First-principles data

[DD-RSH-CAM with spin-orbit coupling] GeS4Zn2 [I-42m, tetragonal]: calculated difference between the lowest direct and fundamental band gaps (E_dir − Eg) in DD-RSH-CAM = 0.00 eV